DFT results

Q: What does evGW@r2SCAN give for magnesium cyanamide in R-3m, #166 (-2% (0001) biaxial strain)?
A: The calculated band-gap energy is 7.0 eV.

Q: What does PET-OMAD-S (machine-learned potential) give for Cd2ZnSe3 in P3m1, #156 (uniaxial [0001] strain of -1%)?
A: The mean atomic volume is 26 Å3/atom.

Task: estimate the rVV10 result for Mo2ReSSe5 in Cm (-2.4% biaxial strain in the (001) plane) (remark: doubtful: the cell may not be fully relaxed).
Answer: lowest optical-branch frequency at the BZ center (negative for an imaginary mode) 58.43 cm⁻¹

Q: What does DFT-HSE06 give for LuTi2Ga4 in I4/mmm?
A: The formation energy is -0.6 eV atom⁻¹.

Q: What does PET-OMAD-S (machine-learned potential) give for Bi4Pd4Zr3 in I-42m, #121?
A: The second-order elastic constant C44 is 31.84 GPa, the largest normal-mode wavenumber at the simulation cell's Brillouin-zone center is 196.6 cm⁻¹, the ν_VRH is 0.347, the polycrystalline longitudinal sound velocity is 3.679 km/s, the S-wave velocity of the polycrystalline material is 1.779 km/s and the Debye temperature (elastic) is 206.9 K.

Q: What does DFT-PBEsol give for Cu2Hg2In2Te3S3 in P1?
A: The arithmetic mean of the Voigt and Reuss shear moduli is 19.40 GPa, the Hill-averaged Young's modulus is 52.16 GPa, the largest normal-mode wavenumber at the simulation cell's Brillouin-zone center is 298.0 cm⁻¹, the mixing energy relative to CuHgInTe3 and CuHgInS3 in the Cm structure is 23.88 meV/atom, the ν_VRH is 0.344 and the polycrystalline longitudinal sound velocity is 3.556 km/s.

Task: estimate the DFT-PBEsol result for ZnCd3Se2Te2 in R3m, #160.
Answer: lowest optical-branch frequency at the BZ center (negative for an imaginary mode) 26.54 cm⁻¹

Q: What does PET-OMat-S (machine-learned potential) give for Cu2MgGeTe4 in I-42m, #121 (at 2 gigapascals) (remark: without LO-TO splitting)?
A: The highest-frequency Γ mode without LO–TO splitting is 268 cm⁻¹.

Q: What does BEEF-vdW give for Al2RhRu2Ti in Cmmm, #65?
A: The formation energy is -0.9 eV atom⁻¹.

Task: estimate the DFT-PBEsol result for AlNb4SiN2 in P-6m2, #187.
Answer: mean atomic volume 13 Å3/atom

Q: What does vdW-DF-C09 give for Sc2ZrN3 in I4/mmm?
A: The density of electronic states g(E) within roughly 0.2 eV on either side of the Fermi level is 0.180 states/eV per atom.

Task: estimate the DFT-HSE06 result for Ge5SnS5Te in P3m1, #156 (remark: doubtful: it relaxed to a cell whose proportions differ from the given one's by over 8%).
Answer: mean atomic volume 25 Å3/atom